Calculated properties

| Formula | Symmetry | Functional | Remark | Formation energy referenced to the R$\bar{3}$m phases of Mg$_2$AsBr and Mg$_2$AsCl [meV per atom] |
|---|---|---|---|---|
| Mg$_8$As$_4$Br$_3$Cl | R$\bar{3}$m, no. 166 | r2SCAN | doubtful: it includes the strain energy of another functional's geometry | 1.989 |